According to HSE06 on r2SCAN geometries, an O atom (neighbours Ga at 1.89 Å (which has 4 O), In at 2.05 Å (5 O), In at 2.09 Å (6 O); 3.39 Å from the defect) at interstitial H (charge -1; as H on metal; nearest metals Ga at 1.6 Å, Zn at 2.4 Å, Zn at 2.4 Å, Zn at 2.8 Å and In at 3.0 Å) in low-density amorphous InGaZnO4 (5.24 g/cm³) (remark: such values missed their lab check; a learned potential made the glass; usually not the lowest form at this charge) has a quadrupole coupling C_Q of ¹⁷O of 5.86 MHz and a field-gradient asymmetry η of 0.41.
According to LAK on r2SCAN geometries, an O atom (bonded to 2 In and 2 Ga; to 1 In and 2 Ga without the defect; 2.36 Å from the defect) at an O vacancy holding two H (charge +2; as one H on metal and a hydroxyl; the missing O was bonded to 3 In; nearest metals In at 2.0 Å, In at 2.2 Å, In at 2.2 Å, Ga at 3.0 Å and Zn at 3.1 Å) in In-Ga-Zn oxide (amorphous, 4:2:3 metal atomic ratio) (remark: such values missed their lab check; a learned potential made the glass) has a quadrupole coupling C_Q of ¹⁷O of 2.50 MHz.
According to DFT (r2SCAN), an O atom (bonded to 3 In and 1 Zn; 3.00 Å from the defect) at interstitial H (charge +1; as a hydroxyl; nearest metals Ga at 2.5 Å, In at 2.6 Å, In at 2.6 Å, Zn at 2.8 Å and In at 2.9 Å) in In-Ga-Zn oxide (amorphous, 2:1:1 metal atomic ratio) (remark: such values missed their lab check; a learned potential made the glass) has a quadrupole coupling C_Q of ¹⁷O of -2.41 MHz and a field-gradient asymmetry η of 0.34.
According to r2SCAN with semicore states, an O atom (bonded to 1 In, 2 Ga and 1 Zn at 1.93 to 2.18 Å) in In-Ga-Zn oxide (amorphous, 2:2:1 metal atomic ratio) (quenched sample no. 3, free of defects) (remark: such values missed their lab check; a learned potential made the glass) has a quadrupole coupling C_Q of ¹⁷O of 3.15 MHz.
At the DFT (r2SCAN) level, an O atom (bonded to 3 In and 1 Ga; 2.80 Å from the defect) at an O vacancy holding one H (charge -1; as H on metal; the missing O was bonded to 3 In and 1 Ga; nearest metals Ga at 2.0 Å, In at 2.3 Å, In at 2.3 Å, In at 2.8 Å and Zn at 3.5 Å) in In-Ga-Zn oxide (amorphous, 3:2:1 metal atomic ratio) (remark: such values missed their lab check; a learned potential made the glass; it may ionize in a larger cell; metals trap two of the electrons, and in HSE06 such forms are almost never as stable as charge +1; includes a lasting rearrangement of the glass) shows a quadrupole coupling C_Q of ¹⁷O of 1.73 MHz and a field-gradient asymmetry η of 0.70.
According to DFT (r2SCAN), an O atom (bonded to 1 In and 2 Ga; 3.91 Å from the defect) at interstitial H (charge -1; as a hydroxyl; nearest metals Ga at 2.4 Å, In at 2.6 Å, Ga at 2.9 Å, Ga at 3.0 Å and Ga at 3.1 Å) in amorphous In-Ga oxide (In:Ga = 1:1) (remark: such values missed their lab check; a learned potential made the glass; metals trap two of the electrons, and in HSE06 such forms are almost never as stable as charge +1; includes a lasting rearrangement of the glass) has a quadrupole coupling C_Q of ¹⁷O of 5.53 MHz and a field-gradient asymmetry η of 0.33.
According to LAK on r2SCAN geometries, an O atom (bonded to 1 In and 3 Zn; 3.72 Å from the defect) at an O vacancy holding two H (charge +2; as one H on metal and a hydroxyl; the missing O was bonded to 1 In and 2 Zn; nearest metals Zn at 1.9 Å, In at 2.2 Å, Zn at 2.4 Å, In at 3.1 Å and Zn at 3.6 Å) in amorphous In-Ga-Zn oxide (In:Ga:Zn = 2:1:3) (remark: such values missed their lab check; a learned potential made the glass) has a quadrupole coupling C_Q of ¹⁷O of 4.14 MHz.
According to DFT (r2SCAN), an O atom (bonded to 1 Ga and 3 Zn; 3.81 Å from the defect) at an O vacancy holding one H (charge +1; as H on metal; the missing O was bonded to 1 In and 2 Zn; nearest metals Zn at 1.8 Å, In at 2.0 Å, Zn at 2.8 Å, Zn at 2.9 Å and Zn at 3.0 Å) in amorphous In-Ga-Zn oxide (In:Ga:Zn = 1:1:2) (remark: such values missed their lab check; a learned potential made the glass) has a quadrupole coupling C_Q of ¹⁷O of 1.17 MHz and a field-gradient asymmetry η of 0.82.
According to HSE06 on r2SCAN geometries, an O atom (bonded to 5 In at 2.23 to 2.39 Å) in a-InGaO (In:Ga = 2:1) (quenched sample no. 2, free of defects) (remark: such values missed their lab check; a learned potential made the glass) has a quadrupole coupling C_Q of ¹⁷O of -2.41 MHz.
At the r2SCAN with semicore states level, an O atom (bonded to 3 In at 2.01 to 2.15 Å) in In-Ga-Zn oxide (amorphous, 2:1:2 metal atomic ratio) (quenched sample no. 4, free of defects) (remark: such values missed their lab check; a learned potential made the glass) shows a quadrupole coupling C_Q of ¹⁷O of 4.62 MHz.
According to DFT (r2SCAN), an O atom (bonded to 1 In, 1 Ga and 2 Zn; 3.59 Å from the defect) at an O vacancy holding one H (charge -1; as H on metal; the missing O was bonded to 1 In and 2 Ga; nearest metals Ga at 1.4 Å, In at 1.9 Å, Ga at 2.1 Å, In at 3.4 Å and Ga at 3.5 Å) in In-Ga-Zn oxide (amorphous, 1:4:1 metal atomic ratio) (remark: such values missed their lab check; a learned potential made the glass; metals trap two of the electrons, and in HSE06 such forms are almost never as stable as charge +1) has a quadrupole coupling C_Q of ¹⁷O of -3.44 MHz and a field-gradient asymmetry η of 0.26.
According to LAK on r2SCAN geometries, an O atom (bonded to 1 In, 1 Ga and 1 Zn; 2.75 Å from the defect) at an O vacancy holding two H (charge +2; as one H on metal and a hydroxyl; the missing O was bonded to 2 Ga and 1 Zn; nearest metals Ga at 1.9 Å, Ga at 2.0 Å, Zn at 2.9 Å, Ga at 3.3 Å and Ga at 3.3 Å) in In-Ga-Zn oxide (amorphous, 1:3:2 metal atomic ratio) (remark: such values missed their lab check; a learned potential made the glass) has a quadrupole coupling C_Q of ¹⁷O of 4.67 MHz.
According to DFT (r2SCAN), an O atom (neighbours Ga at 1.87 Å (which has 3 O), In at 2.06 Å (5 O), In at 2.15 Å (6 O); 3.54 Å from the defect) at an O vacancy holding one H (charge -1; as H on metal; the missing O was bonded to 2 In, 1 Ga and 1 Zn; nearest metals Ga at 1.9 Å, Zn at 1.9 Å, In at 2.1 Å, In at 2.3 Å and In at 3.7 Å) in In-Ga-Zn oxide (amorphous, 3:1:2 metal atomic ratio) (remark: such values missed their lab check; a learned potential made the glass; metals trap two of the electrons, and in HSE06 such forms are almost never as stable as charge +1) has a quadrupole coupling C_Q of ¹⁷O of 5.36 MHz and a field-gradient asymmetry η of 0.37.
According to DFT (r2SCAN), an O atom (bonded to 2 In and 1 Ga; 3.49 Å from the defect) at interstitial H (charge -1; as a hydroxyl; nearest metals In at 2.6 Å, Ga at 2.6 Å, In at 2.6 Å, Ga at 2.9 Å and Ga at 3.3 Å) in In-Ga-Zn oxide (amorphous, 1:2:1 metal atomic ratio) (remark: such values missed their lab check; a learned potential made the glass; metals trap two of the electrons, and in HSE06 such forms are almost never as stable as charge +1; includes a lasting rearrangement of the glass) has a quadrupole coupling C_Q of ¹⁷O of 4.59 MHz and a field-gradient asymmetry η of 0.41.
At the LAK on r2SCAN geometries level, an O atom (bonded to 2 In and 1 Ga; 2.82 Å from the defect) at an O vacancy holding one H (charge +1; as H on metal; the missing O was bonded to 4 In; nearest metals In at 2.0 Å, In at 2.3 Å, In at 2.6 Å, In at 2.6 Å and In at 3.5 Å) in In-Ga-Zn oxide (amorphous, 4:1:1 metal atomic ratio) (remark: such values missed their lab check; a learned potential made the glass) shows a quadrupole coupling C_Q of ¹⁷O of 4.24 MHz.
At the LAK on r2SCAN geometries level, an O atom (bonded to 2 Ga and 1 Zn; 3.25 Å from the defect) at an O vacancy holding one H (charge -1; as H on metal; the missing O was bonded to 4 Zn; nearest metals Zn at 1.6 Å, Zn at 1.8 Å, Zn at 1.9 Å, Zn at 2.1 Å and Zn at 2.9 Å) in a-GaZnO (Ga:Zn = 1:2) (remark: such values missed their lab check; a learned potential made the glass; it may ionize in a larger cell; metals trap two of the electrons, and in HSE06 such forms are almost never as stable as charge +1) shows a quadrupole coupling C_Q of ¹⁷O of 4.86 MHz.
At the LAK on r2SCAN geometries level, an O atom (bonded to 3 In and 1 Ga; 3.64 Å from the defect) at interstitial H (charge -1; as a hydroxyl; nearest metals In at 2.5 Å, In at 2.5 Å, In at 2.8 Å, In at 3.0 Å and In at 3.1 Å) in amorphous In-Ga oxide (In:Ga = 3:1) (remark: such values missed their lab check; a learned potential made the glass; it may ionize in a larger cell; metals trap two of the electrons, and in HSE06 such forms are almost never as stable as charge +1; includes a lasting rearrangement of the glass) shows a quadrupole coupling C_Q of ¹⁷O of -2.25 MHz.
At the HSE06 on r2SCAN geometries level, an O atom (bonded to 3 Ga at 1.82 to 1.97 Å) (the lower in coupling of 2 such) in amorphous In-Ga oxide (In:Ga = 1:5) (defect-free, quenched sample 2) (remark: such values missed their lab check; a learned potential made the glass) shows a quadrupole coupling C_Q of ¹⁷O of 5.61 MHz.